crystal & symmetry & method & formation energy from the elements [eV per atom] \\
\hline
monoclinic As₄Ca₂In₂Sr & C2/m & GGA-PBEsol & -0.8 \\